First-principles data

tetragonal InMg2AgO4 (I-42m, tetragonal) by r2SCAN → theoretical density 5.038 g/cm³, average nearest-neighbor distance 2.036 Å, a-axis lattice constant 4.776 Å, cell parameter along the c axis 9.689 Å, mean bond length between the Mg site and its 4 nearest neighbours 1.984 Å
monoclinic W3Ta5N8 (C2/m, monoclinic) by r2SCAN → theoretical density 15.56 g/cm³, average nearest-neighbor distance 2.206 Å, a-axis lattice constant 9.910 Å, unit cell dimension b 5.776 Å, cell parameter along the c axis 5.849 Å, β (conventional cell) 90.13 degrees
orthorhombic Bi3AuCu2Ca6 (Immm, orthorhombic) by r2SCAN → theoretical density 6.160 g/cm³, average nearest-neighbor distance 3.249 Å, a-axis lattice constant 5.325 Å, unit cell dimension b 7.542 Å, cell parameter along the c axis 15.99 Å, average nearest-neighbor distance around Au (CN = 8) 3.256 Å
orthorhombic titanium (Fddd, orthorhombic) by r2SCAN → theoretical density 4.606 g/cm³, average nearest-neighbor distance 2.766 Å, a-axis lattice constant 2.861 Å, unit cell dimension b 5.155 Å, cell parameter along the c axis 9.360 Å, mean bond length between the Ti site and its 10 nearest neighbours 2.858 Å [measured: Ti (α, hcp, P63/mmc): density 4.51 g/cm³ (293 K)]
orthorhombic CuV (Pmma, orthorhombic) by PBEsol → theoretical density 7.883 g/cm³, average nearest-neighbor distance 2.433 Å, a-axis lattice constant 4.221 Å, unit cell dimension b 2.433 Å, cell parameter along the c axis 4.696 Å, mean bond length between the Cu site and its 12 nearest neighbours 2.578 Å
monoclinic SnZrHfSe5Te (Cm, monoclinic) by r2SCAN+D3(BJ) → theoretical density 6.173 g/cm³, average nearest-neighbor distance 2.675 Å, a-axis lattice constant 14.48 Å, unit cell dimension b 3.831 Å, cell parameter along the c axis 9.166 Å, β (conventional cell) 105.4 degrees
orthorhombic Hg3S2Se (Imm2, orthorhombic) by r2SCAN → theoretical density 7.590 g/cm³, average nearest-neighbor distance 2.583 Å, a-axis lattice constant 4.249 Å, unit cell dimension b 12.76 Å, cell parameter along the c axis 6.011 Å, mean bond length between the Hg site and its 4 nearest neighbours 2.604 Å
hexagonal Nb3N (P-6m2, hexagonal) by r2SCAN → theoretical density 8.136 g/cm³, average nearest-neighbor distance 2.395 Å, a-axis lattice constant 2.926 Å, cell parameter along the c axis 8.055 Å, average distance from the Nb site to the atoms in its nearest-neighbour shell 2.746 Å
hexagonal Ru2Ge (P-62m, hexagonal) by r2SCAN → theoretical density 10.67 g/cm³, average nearest-neighbor distance 2.423 Å, a-axis lattice constant 6.197 Å, cell parameter along the c axis 3.858 Å, average distance from the Ru site to the atoms in its nearest-neighbour shell 2.694 Å
BaLaZn2In2 (P-3m1) by r2SCAN → theoretical density 6.136 g/cm³, average nearest-neighbor distance 3.038 Å, a-axis lattice constant 4.871 Å, cell parameter along the c axis 8.384 Å, average nearest-neighbor distance around Zn (CN = 7) 3.058 Å, average nearest-neighbor distance around In (CN = 7) 3.091 Å
cubic ZnK2MgF6 (Fm-3m, cubic) by r2SCAN → theoretical density 3.621 g/cm³, average nearest-neighbor distance 2.159 Å, a-axis lattice constant 8.027 Å, mean bond length between the K site and its 12 nearest neighbours 2.838 Å
monoclinic SbNO (Cc, monoclinic) by HSE06 → theoretical density 4.033 g/cm³, average nearest-neighbor distance 1.917 Å, a-axis lattice constant 8.028 Å, unit cell dimension b 7.858 Å, cell parameter along the c axis 5.429 Å, β (conventional cell) 133.1 degrees
orthorhombic Au2Na2Se3S (Amm2, orthorhombic) by r2SCAN → theoretical density 6.170 g/cm³, average nearest-neighbor distance 2.625 Å, a-axis lattice constant 3.577 Å, unit cell dimension b 10.37 Å, cell parameter along the c axis 10.28 Å, mean bond length between the Na site and its 14 nearest neighbours 3.423 Å
Ta2NbSn2 (P4/mbm) by PBEsol → theoretical density 11.89 g/cm³, average nearest-neighbor distance 2.769 Å, a-axis lattice constant 7.297 Å, cell parameter along the c axis 3.631 Å, mean bond length between the Sn site and its 9 nearest neighbours 2.827 Å
monoclinic Si2AsN3 (P21, monoclinic) by r2SCAN → theoretical density 4.103 g/cm³, average nearest-neighbor distance 1.679 Å, a-axis lattice constant 4.346 Å, unit cell dimension b 5.903 Å, cell parameter along the c axis 5.464 Å, β (conventional cell) 91.17 degrees
monoclinic HfCl2IBr (Pc, monoclinic) by HSE06+D3 → theoretical density 4.365 g/cm³, average nearest-neighbor distance 2.503 Å, a-axis lattice constant 6.543 Å, unit cell dimension b 8.686 Å, cell parameter along the c axis 6.229 Å, β (conventional cell) 101.3 degrees
SrCaPt3Zn (R3m) by r2SCAN → theoretical density 11.27 g/cm³, average nearest-neighbor distance 2.786 Å, average nearest-neighbor distance around Ca (CN = 16) 3.237 Å, average nearest-neighbor distance around Sr (CN = 16) 3.239 Å
trigonal Ag2ScYGe2 (P3m1, trigonal) by r2SCAN → theoretical density 6.878 g/cm³, average nearest-neighbor distance 2.719 Å, a-axis lattice constant 4.405 Å, cell parameter along the c axis 7.110 Å, average distance from the Ag site to the atoms in its nearest-neighbour shell 2.714 Å
SrVNO2 (Ima2) by r2SCAN → theoretical density 5.205 g/cm³, average nearest-neighbor distance 1.967 Å, a-axis lattice constant 5.339 Å, unit cell dimension b 5.357 Å, mean bond length between the V site and its 6 nearest neighbours 1.964 Å
BaSrScAsO6 (F-43m) by r2SCAN → theoretical density 5.910 g/cm³, average nearest-neighbor distance 2.069 Å, a-axis lattice constant 7.913 Å, mean bond length between the Sc site and its 6 nearest neighbours 2.101 Å
monoclinic AlPdF6 (C2/m, monoclinic) by r2SCAN+rVV10 → theoretical density 4.388 g/cm³, average nearest-neighbor distance 1.829 Å, a-axis lattice constant 4.880 Å, cell parameter along the c axis 4.860 Å, β (conventional cell) 106.1 degrees, mean bond length between the Pd site and its 6 nearest neighbours 2.030 Å
Zr2ScAl9 (P-3m1) by r2SCAN → theoretical density 3.823 g/cm³, average nearest-neighbor distance 2.876 Å, a-axis lattice constant 5.783 Å, cell parameter along the c axis 7.053 Å, average nearest-neighbor distance around Sc (CN = 12) 2.882 Å, average nearest-neighbor distance around Zr (CN = 12) 2.890 Å
orthorhombic NiWB (Cmcm, orthorhombic) by r2SCAN → theoretical density 13.49 g/cm³, average nearest-neighbor distance 2.097 Å, a-axis lattice constant 3.164 Å, unit cell dimension b 12.95 Å, cell parameter along the c axis 3.045 Å, mean bond length between the W site and its 11 nearest neighbours 2.455 Å
orthorhombic MoHfTa2P4 (Pmm2, orthorhombic) by r2SCAN → theoretical density 9.884 g/cm³, average nearest-neighbor distance 2.522 Å, a-axis lattice constant 3.300 Å, unit cell dimension b 6.661 Å, cell parameter along the c axis 5.810 Å, mean bond length between the Hf site and its 6 nearest neighbours 2.586 Å